First-principles data

| Formula | Symmetry | Functional | Remark | Mixing enthalpy with respect to Pm-3m Ca3GaO and Pm-3m Ba3GaO [meV/atom] |
|---|---|---|---|---|
| ordered Ba2.5Ca0.5GaO | #139 | PBEsol | doubtful: the cell and its end members may not have kept one structure | 16.40 |